Calculations on C15 NbCo₂ with HSE06 yield a theoretical bandgap of 0.00 eV. Experimentally, NbCo2 (Fd-3m) has a band gap of 0 eV (MgCu2 type, a metal, no gap).